{"compound": "YbBr2(010) surface", "space_group": "Pnnm", "system": "10.1 Å film", "method": "DFT-HSE06", "remark": "4f levels left out", "calculated smallest direct gap [eV]": 5.602}